DFT results

| compound | symmetry | system | method | remark | result | measured |
|---|---|---|---|---|---|---|
| delta3-molybdenum mononitride | - | pressurized to 10 GPa | DFT (LDA) | - | near-Fermi-level density of states (DOS, window half-width ≈ 0.4 eV) 0.388 states/eV per atom | - |
| Li$_{7}$NbO$_{6}$ | R3 | - | DFT-PBEsol | - | electron effective mass m* 2.49 m_0 | - |
| α-nickel monosulfide | P6$_{3}$/mmc | (0001) biaxial strain, ε = +2.4% | DFT (LDA) | - | near-Fermi-level density of states (DOS, window half-width ≈ 0.2 eV) 0.670 states/eV per atom; mean carrier speed at the Fermi energy 3.615 10⁵ m/s; E$_{strain}$ 12.11 meV/atom; half-trace of the in-plane stress tensor (compression negative) 6.316 GPa | - |
| KMoTl$_{2}$F$_{6}$ | Fm-3m | - | DFT (LDA) | - | total magnetic moment per atom 0.30 Bohr magnetons per atom | - |
| Mo$_{6}$PtAl | Pm-3 | - | DFT-PBEsol | - | formation enthalpy -0.20 eV atom⁻¹ | - |
| Rb$_{2}$K$_{2}$Ni$_{3}$O$_{6}$ | C2/m | - | DFT-r2SCAN | - | theoretical k-mesh bandgap (can be wider than the actual bandgap, values under 0.1 eV given as 0) 0.00 eV | - |
| Ga$_{3}$As$_{2}$Sb | I-4m2 | - | DFT-r2SCAN | - | formation enthalpy -0.34 eV atom⁻¹ | - |
| Al$_{3}$P$_{2}$As | P3m1 | biaxially strained by +2.4% in the (0001) plane, cell otherwise fixed | DFT-PBE | - | wavenumber of the lowest-lying optical phonon at the Brillouin zone centre (negative if imaginary) 81.69 cm-1; one-third of the trace of the high-frequency dielectric tensor 8.768 | - |
| SnHfSi$_{2}$O$_{8}$ | Imm2 | - | DFT-r2SCAN | - | cell volume per atom 10.1 Å3/atom | - |
| RbCuAlN$_{2}$ | P-4m2 | (001) biaxial strain, ε = -1% | DFT (LDA) | - | near-Fermi-level density of states (DOS, window half-width ≈ 0.2 eV) 0.329 states/eV per atom; DOS spin polarization near E$_{F}$ 20.41 %; highest spin moment of any atom 0.338 μ_B | - |
| BaSrNiO3 | Imm2 | - | DFT-PBEsol | - | formation enthalpy -2.12 eV atom⁻¹ | - |
| ZrSiS (zirconium silicon sulfide) | P4/nmm | (001) biaxial strain, ε = -1.2% | DFT-PBE | - | wavenumber of the lowest-lying optical phonon at the Brillouin zone centre (negative if imaginary) 130.6 cm-1 | - |
| cubic BiTiBaNaO6 | F-43m | -2% uniaxial deformation along [001] | DFT-PBE | doubtful | theoretical E$_{g}$^dir 0.772 eV | - |
| TiMo$_{3}$Se$_{4}$Te$_{4}$ | P3m1 | (0001) biaxial strain, ε = +2% | vdW-DF2 | - | theoretical band gap 0.00 eV | - |
| Al6P5As | C222 | - | DFT-r2SCAN | - | crystal density 2.599 g cm⁻³; mean nearest-neighbor separation 2.377 Å; length of lattice vector a 5.506 Å; cell parameter along the b axis 16.51 Å; c 5.505 Å; mean distance between the aluminum site and the 4 closest atoms 2.384 Å | - |
| zinc-blende Sn$_{0.5}$Ge$_{0.5}$ | - | - | GFN1-xTB (tight binding) | - | cell volume per atom 28.3 Å3/atom | - |
| ordered Rb$_{0.4}$K$_{0.6}$Cl | C2/m | biaxially strained by +2% in the (001) plane, cell otherwise fixed | DFT-PBEsol | - | electron effective mass m* 0.38 m_0 | - |
| PtSn$_{3}$P$_{2}$ | P1 | biaxially strained by -2.4% in the (001) plane, cell otherwise fixed | DFT-PBEsol | - | mean nearest-neighbor separation 2.455 Å; min. Sn–1NN distance 2.490 Å; longest Sn–neighbour distance in the first coordination sphere 2.777 Å | - |
| zinc-blende cadmium(II) sulfide | F-43m | - | DFT-PBEsol | - | Hill shear modulus 17.63 GPa; E$_{Hill}$ 48.28 GPa; energy difference ΔE with respect to the wurtzite phase 1.66 meV/atom; Poisson's ratio (Hill) 0.369; longitudinal sound velocity v$_{l}$ (polycrystalline) 4.182 km/s | CdS (hexagonal, P63mc): shear modulus 15 GPa (293 K, polycrystal average from single-crystal data), Young's modulus 42 GPa (polycrystal, 293 K), Poisson's ratio 0.38 (polycrystal, 293 K); CdS (wurtzite, P63mc): longitudinal speed of sound 4.24 km/s |
| MoVS$_{2}$Se$_{2}$ | P3m1 | - | PBE+D3(BJ) | - | near-Fermi-level density of states (DOS, window half-width ≈ 0.4 eV) 0.318 states/eV per atom; DOS spin polarization near E$_{F}$ -21.75 %; highest spin moment of any atom 0.762 μ_B | - |
| Ge$_{2}$N$_{2}$O | Cmc2$_{1}$ | - | MACE-MPA-0+D3(BJ) (machine-learned potential) | - | formation enthalpy -0.69 eV atom⁻¹ | - |
| Si3GeSn2 | Imm2 | +1% biaxial strain in the (001) plane | PET-OMAD-S (machine-learned potential) | - | E$_{strain}$ 1.406 meV/atom; half-trace of the in-plane stress tensor (compression negative) 0.893 GPa | - |
| Zn$_{4}$GeSiO$_{8}$ | P3m1 | - | SevenNet-l3i5 (machine-learned potential) | without LO-TO splitting | highest-frequency Γ mode without LO–TO splitting 867 cm-1 | - |
| SrCaMg$_{4}$Bi$_{4}$ | P2/m | - | SevenNet-l3i5 (machine-learned potential) | - | formation enthalpy -0.54 eV atom⁻¹ | - |